Computed values

Calculations on the reaction O-H* + HfCl4 → O-HfCl3* + HCl (first ligand exchange) on 4H-SiC(0001), with one OH on each top Si atom (0.98 nm² surface cell) with HSE06-D3(BJ)//r2SCAN+rVV10 (remark: r2SCAN+rVV10 missed its lab check on barriers; on the hexagonally stacked one of this polytype's two terraces) yield an activation barrier relative to the adsorbed state of 0.33 eV, a relative energy of the transition state (zero = separated reactants) of -0.94 eV, a reverse activation barrier measured from the adsorbed final state of 0.64 eV and a max(E_j − E_i) over all states i and later states j of the reaction path, including the desorbed state of 0.39 eV.

Calculations on the reaction O(surface) + F2(g) → 2 F(surface) + 1/2 O2(g) on initially bare bixbyite In2O3(111) surface after replacement of 5.1 O/nm² with F (2 F per O replaced) (1.78 nm² surface cell) with rev-vdW-DF2//r2SCAN+rVV10 (remark: not checked against measurements; a rebuilt layer, which a real surface needn't reach) yield a mean energy change of the reaction on going from zero to this coverage of -4.39 eV.

Calculations on the initial uptake of Si2H6 with no inhibitor on Si(100)-(2×1), with one Cl on each dimer atom versus amorphous SiO2 with 4.1 OH per nm² (precursor at 10 Pa) with transition-state theory on rev-vdW-DF2//r2SCAN+rVV10 (no better than guessing on published processes) (remark: this method missed its lab check on sticking probabilities; first steps on ideal surfaces, not a film's selectivity; one patch of a glass that a learned potential made; the limits are for a further step that takes 1 s or no time; the slab has a lower form; this approach missed its lab check on selectivity; uptake on Cl-terminated Si is rough) yield a lower limit of the log10 uptake rate ratio (Cl-terminated Si/SiO2) at 400 °C of -7.5, a lower limit of the log10 uptake rate ratio (Cl-terminated Si/SiO2) at 500 °C of -6.4, a lower limit of the log10 uptake rate ratio (Cl-terminated Si/SiO2) at 600 °C of -5.5, an upper bound on log10 of the ratio of the uptake rate on Cl-terminated Si to that on SiO2 at 400 °C of -1.5, an upper bound on log10 of the ratio of the uptake rate on Cl-terminated Si to that on SiO2 at 500 °C of -1.1 and an upper bound on log10 of the ratio of the uptake rate on Cl-terminated Si to that on SiO2 at 600 °C of -0.9.

With RPBE//r2SCAN+rVV10, we obtain for the etch step (*N)2(*NH)SiCl + HF(g) + HF(g) → (*N)2(*NH)SiF + HCl(g) + HF(g) (HF replacing Cl, with a second HF as the proton's relay) on (0001) surface of β-Si3N4 terminated by Cl (6.0 nm⁻²) and NH (6.0 nm⁻²) (1.50 nm² surface cell) (remark: not checked against measurements) a pre-reaction coadsorption energy of the two molecules (negative values indicate binding) of -0.15 eV, a ΔE_rxn with reactants and products at infinite separation of -0.74 eV, a final-state energy relative to the separated reactants (products still adsorbed) of -0.79 eV and an energy change on desorption of both gaseous product molecules of 0.05 eV.

Calculations on Al(dmap)(CH3)2 adsorbed on Cu(111) (dmap: 1-dimethylamino-2-propoxide) with rev-vdW-DF2 (remark: this method missed its lab check) yield an E_ads (negative if bound) of -0.95 eV and a reaction energy of formation from solid aluminum and the gases CH4, H2O, NH3 and H2 of 3.26 eV.

With rev-vdW-DF2, we obtain for the Al(CH3)3Cl* + Ir(CO)3* → Ir(CH3)(CO)3* + Al(CH3)2Cl* step on the (110) surface of IrAl with mixed Al/Ir termination (remark: this method missed its lab check; only an estimate, as no saddle converged) an activation energy relative to the separately adsorbed reactants of 1.01 eV.

Calculations on rutile TiO2 ((101) film strained 25% of the way to the lattice of RuO2, space group P21/c, the ideal rutile cell's axes, single domain at 0 K and fixed strain) with r2SCAN+rVV10 with PBEsol's Born charges and ε∞ (remark: this method missed its lab check; functionals disagree over twofold along one direction; undoped rutile TiO2 comes out much too soft) yield a smallest eigenvalue of the static dielectric tensor of 226, an intermediate principal component of the diagonalized static dielectric tensor of 251 and a largest principal component of the total (electronic + ionic) static dielectric tensor of 383.

Calculations on the reaction O-H* + HfI4 → O-HfI3* + HI at a full inhibitor layer of (dimethylamino)trimethylsilane (bound by SiMe3(NMe2) + H* → SiC3H9* + C2H7N; 2.8 per nm²) on amorphous SiO2 with 4.1 OH per 100 Å² of surface (supercell area 1.45 nm², p_gas = 10 Pa) with transition-state theory on ωB97M-V//r2SCAN+rVV10 (remark: not checked against measurements; an unconfirmed saddle; one patch of a glass that a learned potential made; the slab has a lower form; with estimated vibrations) yield a log10 of the site-normalised net rate (s⁻¹) at 150 °C, parallel reactions not considered of -15.7, a log10 of the site-normalised net rate (s⁻¹) at 250 °C, parallel reactions not considered of -12.9 and a log10 of the site-normalised net rate (s⁻¹) at 350 °C, parallel reactions not considered of -11.0.

With r2SCAN+rVV10, we obtain for antipolar orthorhombic (Pbca) ZrO2 with Lu on 12.5% of the cation sites and Nb on 12.5% of the cation sites (stress-free, one quasi-random Zr24Lu4Nb4O64 cell) (remark: not checked against measurements) a shortest pseudocubic lattice parameter of 5.028 Å, a median of the three pseudocubic lattice parameters of 5.086 Å and a largest of the three pseudocubic cell lengths of 5.253 Å.

With r2SCAN + one-dimensional multiphonon theory with HSE06 coupling, we obtain for W on Zr's site in monoclinic ZrO2 [P21/c] (net spin 1 μB at charge +1 and 2 μB at charge 0) (remark: from an extrapolated curve; other routes probably dominate; such values missed their lab check badly, and real capture can be far faster) an electron capture cross section by direct multiphonon emission at room temperature for the defect in charge state +1 of 3.4e-15 cm².

With r2SCAN+rVV10//rev-vdW-DF2, we obtain for the (1 1 3) Si2Ti surface [No. 70] (outer planes as cut: Si/Ti/Ti/Si at depths of 0.0/0.2/0.8/1.0 Å, axes: 4.8 × 8.3 × 8.5 Å) (remark: not checked against measurements; the surface reconstructs far from this termination) a surface formation energy (at mid-range chemical potentials) of 2.6 J/m^2.

With r2SCAN with HSE06 band edges, we obtain for the Cr interstitial in monoclinic HfO2 (at the chemical-potential limit giving the lowest formation energy, Δμ(Cr) = 0 eV (elemental reference)) (remark: a lower state may be missing; not checked against measurements) a ΔE_f(q = +2) with the Fermi energy at the VBM of -4.16 eV, a ΔE_f(q = +1) with the Fermi energy at the VBM of -0.54 eV, a ΔE_f(q = 0) with the Fermi energy at the VBM of 4.35 eV, a ΔE_f(q = -1) with the Fermi energy at the VBM of 9.53 eV, a ΔE_f(q = -2) with the Fermi energy at the VBM of 14.96 eV and a defect formation energy with E_F halfway between the VBM and CBM of 1.52 eV.

With ωB97M-V//ωB97X-D3(BJ), we obtain for gas-phase SiCl3⁺ formation via e⁻ + Ti(SiCl3)Cl3 → TiCl3 + SiCl3⁺ + 2e⁻ (remark: not checked against measurements) a reaction threshold energy from thermochemistry at 0 K of 9.41 eV.

With RPBE + defect scattering theory, we obtain for H substituting for Si in an off-center position in CoSi2 [No. 225] (remark: not checked against measurements) a Δρ_0/c in the dilute limit of 20.4 μΩ cm per at.%.

With BEEF-vdW on rescaled rev-vdW-DF2 geometries, we obtain for substitutional S at a site 1.9 Å below the Pd(100) surface (off-site relaxation of S) (remark: the same calculation in rev-vdW-DF2 missed its lab check on pure metals) a S_Pd defect formation energy with chemical potentials from gas-phase H2S minus H2 for S and the elemental solid for Pd of -0.27 eV and an energy of segregation from the corresponding site 3.9 Å deep to this site (negative if favorable) of -0.36 eV.

With HSE, we obtain for Cu2Sb [P4/nmm] (remark: not checked against measurements) a combined area of the spin-up and spin-down Fermi surfaces of 25.8 Å⁻², a Fermi velocity averaged over the Fermi surface of 11.9 ×10⁵ m/s and a N(E_F) of 0.225 states/(eV atom).